Simulation summary

## PdAg3 in P63/mmc, neutral Pd vacancy, 24-atom cell
r2SCAN+SOC results
density of states within about 0.4 eV of the Fermi level: 0.266 states/eV per atom

## tetragonal Ag₂AlZn₅ in I4/mmm, No. 139, V_Ag⁰ center, 32-atom host supercell
DFT-r2SCAN results
density of states within about 0.4 eV of the Fermi level: 0.279 states/eV per atom

## orthorhombic CdGa₉La₃Zn₂ in F222, No. 22
DFT-PBEsol results
remark: doubtful: it relaxed to a cell whose proportions differ from the given one's by over 8%
density of states within about 0.4 eV of the Fermi level: 0.317 states/eV per atom
energy of mixing from LaZnGa3 and LaCdGa3 in the I-4m2 structure: 0.732 meV/atom

## tetragonal CuIr₃ in P4/mmm, No. 123, Rh_Ir center (next to 12 Ir), x_Rh = 4.17%
DFT-r2SCAN results
density of states within about 0.4 eV of the Fermi level: 0.792 states/eV per atom

## tetragonal AgFeGa₂Rh₄ in P4/mmm, No. 123
DFT-r2SCAN results
density of states within about 0.4 eV of the Fermi level: 0.443 states/eV per atom
spin polarisation near the Fermi level: -21.86 %
largest spin moment on one atom: 3.384 μB

## trigonal NSi₃Zr₅ in P3̄1m, No. 162, V_Zr⁰ center (17-fold site), 54-atom host supercell
DFT-HSE06 results
density of states within about 0.4 eV of the Fermi level: 0.337 states/eV per atom

## hexagonal HfPd₆Sc in P6₃/mmc, No. 194, La_Sc center, 1 in every 4 substituted
DFT-r2SCAN results
density of states within about 0.4 eV of the Fermi level: 0.351 states/eV per atom

## Pt5PdGe2Si in Cm, neutral Pt vacancy (site 2 of 3), 27-atom cell
optB86b-vdW results
density of states within about 0.4 eV of the Fermi level: 0.250 states/eV per atom

## Sr2Rh3Sn in R-3m
DFT-PBEsol results
density of states within about 0.4 eV of the Fermi level: 0.664 states/eV per atom

## monoclinic C₄OZr₅ in C2/m, No. 12
DFT-HSE06 results
density of states within about 0.4 eV of the Fermi level: 0.247 states/eV per atom

## orthorhombic As₃InPd₄Sr₂ in C222, No. 21, La_Sr center, 1 in every 6 substituted
DFT-r2SCAN results
density of states within about 0.4 eV of the Fermi level: 0.511 states/eV per atom

## rhombohedral Pd₃Se₂ in R32, No. 155, V_Se⁰ center, 45-atom host supercell
DFT-PBEsol results
density of states within about 0.4 eV of the Fermi level: 0.457 states/eV per atom

## Ba2Au in P-3m1, Ag substituting for Au, 1 in 9
DFT-HSE06 results
density of states within about 0.4 eV of the Fermi level: 0.732 states/eV per atom

## tetragonal MoNbO₅ in P4/nmm, No. 129, F_O center (next to 1 Nb), 1 in every 20 substituted
AM05 results
density of states within about 0.4 eV of the Fermi level: 0.342 states/eV per atom

## orthorhombic B₂TiW in Amm2, No. 38
DFT-PBEsol results
density of states within about 0.4 eV of the Fermi level: 0.223 states/eV per atom

## orthorhombic Ir₃PtSi₄Y₂ in C222, No. 21, Sn_Si center (site 3 of 3), 1 in every 12 substituted
r2SCAN+SOC results
density of states within about 0.4 eV of the Fermi level: 0.421 states/eV per atom